DFT results

According to r²SCAN, tetragonal TaMoRh6 [P4/mmm] has a volume of 14.2 Å³/atom. According to r²SCAN, Ba2Ag4In3Ga [P-4m2] has a hyperbolic window width of 0.00 eV and a mean imaginary dielectric constant ε₂ due to interband transitions at wavelengths of 800 to 2500 nm of 35. At the r²SCAN level, monoclinic Zr6NbAl5 [P2/m] shows a density of states at the Fermi level of 0.69 per eV per atom. According to r2SCAN+rVV10, rhombohedral Tl3Sc3USe8 [R-3m] has a distance to the convex hull of 15 meV per atom, an atomisation energy per atom of 4.61 eV/atom, a mass density of 6.44 g/cm^3 and a formation energy per atom including spin-orbit coupling of -1.425 eV/atom. According to r²SCAN, cubic Sc4MgCo [F-43m] has an average Sc Bader charge of 1.00 e, an average Mg Bader charge of -0.54 e and an average Co Bader charge of -2.93 e. According to r²SCAN, tetragonal Cs2K2TeO5 [P4_2/mnm] has an electron mass m* in the basal (ab) plane of 0.54 m_0 and an effective mass of electrons along the crystallographic c axis of 0.48 m_0. At the r²SCAN level, tetragonal Zn3Ga [I4/mmm] shows a Zn–Ga nearest-neighbor distance of 2.77 Å and a closest Zn–Zn contact distance of 2.77 Å. According to r2SCAN+rVV10, triclinic C24H18N4O6PdS2 [P-1] has a n(C 2p) per atom summed over filled states of 2.8, a centre of gravity of the occupied C 2p states with respect to the top of the valence band of -4.87 eV, a n(O 2p) per atom summed over filled states of 4.8, a centre of gravity of the occupied O 2p states with respect to the top of the valence band of -3.20 eV, a n(S 3p) per atom summed over filled states of 1.7 and a centre of gravity of the occupied S 3p states with respect to the top of the valence band of -7.33 eV.